S in place of one Ti atom 4.2 Å below the TiN(100) surface
functional: rev-vdW-DF2
S height above the topmost atoms of the clean surface: -3.60 Å
S displacement from the ideal lattice site: 0.65 Å
nearest S–N separation: 2.15 Å
nearest S–Ti separation: 2.40 Å
Bader charge on S: -0.42 e
maximum host-atom displacement Δr_max: 0.69 Å